Calculated properties

orthorhombic LuAP / r²SCAN shifted to the HSE06 gap / n∞ 1.92 / ion-clamped dielectric constant 3.69 / refractive index at a wavelength of 589 nm 1.94 / long-wavelength Δn 0.030 / optical anisotropy Δn (589 nm) 0.032 / V-number 65 [observed: refractive index 1.94 (298 K, Ce-activated)]